First-principles data

Compound & Case & Method & Remark & ω_harm (lowest mode of the band) [1/cm] & Harmonic wavenumber of the highest mode in the band [1/cm] \\
\hline
α-cristobalite SiO2(101) with 4.9 single silanols per nm² & band of the Si-O stretch of OH bonded to Si (mixed with the bend of OH bonded to Si; motion of the slab's own bonds; the higher in wavenumber of 2 such; 2 modes per cell) at the reacting site after the step O-SiMe3* + AlMe2(OiPr) → O-AlMe(OiPr)* + SiMe4 (earlier: SiMe3(NMe2) binds at O-H and loses NMe2 as HNMe2), 1.6 nm² cell & r²SCAN+rVV10 & such values missed their lab check in r2SCAN+rVV10; the product may have lower forms & 989 & 994 \\
Ru(0001)-(2×2)-O (hcp hollow, 1/4 ML) & band of the C-H stretch of CH3 bonded to N (the highest in wavenumber of 3 such; 3 modes per cell) at the reacting site after the step Ti(NMe2)4 → Ti(NMe2)3* + NMe2*, 1.0 nm² supercell & r²SCAN+rVV10 & such values missed their lab check in r2SCAN+rVV10; the product may have lower forms & 2977 & 2997 \\